Calculated properties

formula & space group & functional & absolute Raman efficiency of the dominant line in the 1800–2800 cm⁻¹ window [10⁻⁹ per cm and steradian] \\
\hline
CsRu(CN)3 & No. 217 & r2SCAN+rVV10 & 3016.7 \\
Cs2AlRe(CN)6 & No. 225 & r2SCAN+rVV10 & 1243.4 \\